DFT results

gas-phase reaction Ga(iPr)3 → GaH(iPr)2 + propene | ωB97M(2)//PBE0-D3(BJ) (remark: not checked against measurements) | reaction enthalpy change, ΔH_rxn (298 K) 96.0 kJ/mol
gas-phase reaction MoCl5 + C6H5OH → Mo(OC6H5)Cl4 + HCl, second reactant: a molecular model of a phenolic hydroxyl; surface modeled: an oxidised carbon mask, or a resist | ωB97M-V//ωB97X-D3(BJ) (remark: not checked against measurements) | enthalpy change from reactants to products at 298 K -32.2 kJ/mol | reaction free energy ΔG at 100 °C and 1 bar -22.5 kJ/mol | reaction free energy ΔG at 200 °C and 1 bar -19.0 kJ/mol | reaction free energy ΔG at 300 °C and 1 bar -15.4 kJ/mol | reaction free energy ΔG at 400 °C and 1 bar -11.8 kJ/mol
gas-phase reaction Pb(NMe2)2 → PbH(NMe2) + MeN=CH2 | PBE0-D3(BJ) (remark: not checked against measurements) | reaction enthalpy change, ΔH_rxn (298 K) 114.1 kJ/mol | molar reaction entropy Δ_rS_m at 298 K and 1 bar 166 J/(mol K)
homogeneous gas reaction in which MoO2Br2 and Al(CH3)3 swap ligands to yield MoO2(CH3)Br and Al(CH3)2Br | CCSD(T)//ωB97X-D3(BJ) (remark: not checked against measurements) | enthalpy change from reactants to products at 298 K -43.7 kJ/mol